{"formula": "monoclinic HfO2", "sg": "P2_1/c", "case": "iron interstitial defect, N↑ − N↓ equivalent to 3 μB at q = +3 and 4 μB at q = +2", "xc": "HISS", "remark": "a lower electronic state was found; such values missed their lab check", "emission FWHM at 0 K for electron capture in charge state +3 [eV]": 0.70}
{"formula": "alpha-Al2O3", "sg": "R-3c", "case": "carbon-for-oxygen substitution, μ_tot(q = -1) = 1 μB, μ_tot(q = -2) = 0 μB, q = -2 in a metastable atomic configuration", "xc": "r²SCAN", "remark": "such values missed their lab check", "emission FWHM at 0 K for electron capture in charge state -1 [eV]": 0.75, "luminescence band width at 0 K for capture of a hole by the defect with charge -2 [eV]": 0.76}
{"formula": "wurtzite AlN", "sg": "P63mc", "case": "C on N's site next to a vacancy of Al, net spin 0 μB at charge 0 and 1 μB at charge -1, in a metastable form at charge -1", "xc": "r²SCAN", "remark": "it has rearranged away from the named sites; one charge is never the lowest (negative U); the same atoms are lower as another defect; such values missed their lab check", "luminescence band width at 0 K for capture of a hole by the defect with charge -1 [eV]": 0.62}
{"formula": "beta-Si3N4", "sg": "P63/m", "case": "C on Si's site next to a vacancy of N, on the N site with 3 Si neighbours at a mean 1.74 Å, net spin 0 μB at charge -1 and 1 μB at charge -2, in a metastable form at charge -1", "xc": "HSE", "remark": "such values missed their lab check", "emission FWHM at 0 K for electron capture in charge state -1 [eV]": 0.64, "luminescence band width at 0 K for capture of a hole by the defect with charge -2 [eV]": 0.63}
{"formula": "monoclinic ZrO2", "sg": "P21/c", "case": "interstitial Zr, net spin 1 μB at charge +1 and 0 μB at charge 0", "xc": "HSE", "remark": "the host also self-traps holes; such values missed their lab check", "luminescence band width at 0 K for capture of a hole by the defect with charge 0 [eV]": 0.44}
{"formula": "wurtzite GaN", "sg": "P6_3mc", "case": "complex of a lithium-for-gallium substitution and a fluorine interstitial defect, N↑ − N↓ equivalent to 1 μB at q = 0 and 0 μB at q = -1", "xc": "DD-r2SCAN", "remark": "the same atoms are lower as another defect; such values missed their lab check", "emission FWHM at 0 K for electron capture in charge state 0 [eV]": 0.45, "luminescence band width at 0 K for capture of a hole by the defect with charge -1 [eV]": 0.40}
{"formula": "3C-SiC", "sg": "F-43m", "case": "hydrogen interstitial defect, μ_tot(q = 0) = 1 μB, μ_tot(q = -1) = 0 μB, q = 0 in a metastable atomic configuration", "xc": "HISS", "remark": "one charge is never the lowest (negative U); such values missed their lab check", "emission FWHM at 0 K for electron capture in charge state 0 [eV]": 0.48, "luminescence band width at 0 K for capture of a hole by the defect with charge -1 [eV]": 0.49}
{"formula": "cubic GaAs", "case": "complex of a nitrogen-for-arsenic substitution and a hydrogen interstitial defect, μ_tot(q = 0) = 1 μB, μ_tot(q = -1) = 0 μB, q = -1 in a metastable atomic configuration", "xc": "DD-r2SCAN", "remark": "one charge would lose its carrier to a band; such values missed their lab check", "luminescence band width at 0 K for capture of a hole by the defect with charge -1 [eV]": 0.18}
{"formula": "cubic Y2O3", "sg": "Ia-3", "case": "Zn on Y's site, on the Y site with 6 O neighbours at a mean 2.28 Å, net spin 2 μB at charge +1 and 1 μB at charge 0", "xc": "DD-r2SCAN", "remark": "the same atoms are lower as another defect; such values missed their lab check", "emission FWHM at 0 K for electron capture in charge state +1 [eV]": 0.55}
{"formula": "c-Si", "case": "complex of a nitrogen substitutional and a platinum substitutional, N↑ − N↓ equivalent to 0 μB at q = +1 and 1 μB at q = 0", "xc": "HSE", "remark": "one charge is never the lowest (negative U); such values missed their lab check", "emission FWHM at 0 K for electron capture in charge state +1 [eV]": 0.12, "luminescence band width at 0 K for capture of a hole by the defect with charge 0 [eV]": 0.12}
{"formula": "zinc-blende SiGe", "sg": "F-43m", "case": "P on Si's site next to a vacancy of Ge, an ordered alloy, net spin 0 μB at charge -1 and 1 μB at charge -2", "xc": "r²SCAN", "remark": "the same atoms are lower as another defect; one charge would lose its carrier to a band; such values missed their lab check", "luminescence band width at 0 K for capture of a hole by the defect with charge -2 [eV]": 0.10}
{"formula": "sinoite (Si2N2O)", "case": "iron-for-silicon substitution, N↑ − N↓ equivalent to 4 μB at q = 0 and 5 μB at q = -1", "xc": "r²SCAN", "remark": "such values missed their lab check", "emission FWHM at 0 K for electron capture in charge state 0 [eV]": 0.57}
{"formula": "HfZrO4", "sg": "Pc", "case": "complex of a tungsten-for-hafnium substitution and a hydrogen interstitial defect, N↑ − N↓ equivalent to 0 μB at q = +3 and 1 μB at q = +2", "xc": "HSE", "remark": "the pair isn't bound at some charges; such values missed their lab check", "emission FWHM at 0 K for electron capture in charge state +3 [eV]": 0.51}
{"formula": "zinc-blende GaP", "sg": "F-43m", "case": "Os on Ga's site, net spin 1 μB at charge 0 and 2 μB at charge -1", "xc": "HSE", "remark": "the spin is unsure; such values missed their lab check", "emission FWHM at 0 K for electron capture in charge state 0 [eV]": 0.14, "luminescence band width at 0 K for capture of a hole by the defect with charge -1 [eV]": 0.15}
{"formula": "alpha-quartz SiO2", "sg": "P3_221", "case": "complex of a germanium-for-silicon substitution and an oxygen vacancy defect, μ_tot(q = +1) = 1 μB, μ_tot(q = 0) = 0 μB, q = 0 in a metastable atomic configuration", "xc": "HISS", "remark": "one charge is never the lowest (negative U); such values missed their lab check", "emission FWHM at 0 K for electron capture in charge state +1 [eV]": 0.68, "luminescence band width at 0 K for capture of a hole by the defect with charge 0 [eV]": 0.64}
{"formula": "hexagonal BN", "case": "boron vacancy defect, μ_tot(q = -2) = 1 μB, μ_tot(q = -3) = 0 μB, q = -3 in a metastable atomic configuration", "xc": "r²SCAN", "remark": "an unsure charge correction; such values missed their lab check", "luminescence band width at 0 K for capture of a hole by the defect with charge -3 [eV]": 0.45}
{"formula": "cubic diamond (C)", "case": "complex of an aluminum substitutional and a monovacancy, N↑ − N↓ equivalent to 2 μB at q = -1 and 1 μB at q = -2", "xc": "HSE", "remark": "such values missed their lab check", "emission FWHM at 0 K for electron capture in charge state -1 [eV]": 0.18, "luminescence band width at 0 K for capture of a hole by the defect with charge -2 [eV]": 0.18}
{"formula": "A-La2O3", "case": "iron-for-lanthanum substitution, μ_tot(q = +3) = 6 μB, μ_tot(q = +2) = 7 μB, q = +3 in a metastable atomic configuration", "xc": "DD-r2SCAN", "remark": "the same atoms are lower as another defect; may be a broken-symmetry spin state; such values missed their lab check", "emission FWHM at 0 K for electron capture in charge state +3 [eV]": 0.47}
{"formula": "zircon-type ZrSiO4", "case": "nitrogen-for-oxygen substitution, N↑ − N↓ equivalent to 1 μB at q = 0 and 0 μB at q = -1", "xc": "HSE", "remark": "such values missed their lab check", "emission FWHM at 0 K for electron capture in charge state 0 [eV]": 0.61, "luminescence band width at 0 K for capture of a hole by the defect with charge -1 [eV]": 0.62}
{"formula": "β-Ga2O3", "case": "complex of a tin-for-gallium substitution and an oxygen vacancy defect, on a 6-coordinated Ga (⟨Ga–O⟩ = 2.00 Å) and a 4-coordinated O (⟨O–Ga⟩ = 2.01 Å), M = 1 μB (q = +2) and 0 μB (q = +1), metastable structure at q = +2, +1", "xc": "DD-r2SCAN", "remark": "one charge is never the lowest (negative U); the pair isn't bound at some charges; the host also self-traps holes; such values missed their lab check", "luminescence band width at 0 K for capture of a hole by the defect with charge +1 [eV]": 0.51}
{"formula": "zincblende ZnTe", "case": "cobalt-for-zinc substitution, N↑ − N↓ equivalent to 3 μB at q = 0 and 2 μB at q = -1", "xc": "DD-r2SCAN", "remark": "such values missed their lab check", "emission FWHM at 0 K for electron capture in charge state 0 [eV]": 0.11, "luminescence band width at 0 K for capture of a hole by the defect with charge -1 [eV]": 0.12}
{"formula": "2H-MoS2", "sg": "P6_3/mmc", "case": "chlorine-for-sulfur substitution, N↑ − N↓ equivalent to 0 μB at q = +1 and 1 μB at q = 0", "xc": "HISS", "remark": "such values missed their lab check", "emission FWHM at 0 K for electron capture in charge state +1 [eV]": 0.07, "luminescence band width at 0 K for capture of a hole by the defect with charge 0 [eV]": 0.23}
{"formula": "rutile SnO2", "case": "silver-for-tin substitution, N↑ − N↓ equivalent to 0 μB at q = +1 and 1 μB at q = 0", "xc": "DD-r2SCAN", "remark": "a lower electronic state was found; such values missed their lab check", "emission FWHM at 0 K for electron capture in charge state +1 [eV]": 0.52}
{"formula": "bixbyite In2O3", "case": "sodium-for-indium substitution, In site, CN = 6 (O), d_avg = 2.19 Å, M = 1 μB (q = +1), 0 μB (q = 0)", "xc": "DD-r2SCAN", "remark": "the same atoms are lower as another defect; such values missed their lab check", "emission FWHM at 0 K for electron capture in charge state +1 [eV]": 0.51}